- β-Si3N4(0001) slab with 6.0 NH2 and 6.0 NH surface sites per nm², reaction N-Ti(NH2)2(NMe2)* + NH3 → N-Ti(NH2)3* + HNMe2 (co-reactant's ligand exchange; following N-H* + Ti(NMe2)4 → N-Ti(NMe2)3* + HNMe2 and then N-Ti(NMe2)3* + NH3 → N-Ti(NH2)(NMe2)2* + HNMe2 and then N-Ti(NH2)(NMe2)2* + NH3 → N-Ti(NH2)2(NMe2)* + HNMe2; the grafted Ti is bonded to one NH of the surface), 1.50 nm² cell: r2SCAN+rVV10 new Ti-N bond length in the product 1.91 Å